First-principles data

Within r2SCAN, K₃LiOs₂O₉ [P6₃/mmc] is found to have a volume per atom of 13.5 A^3/atom.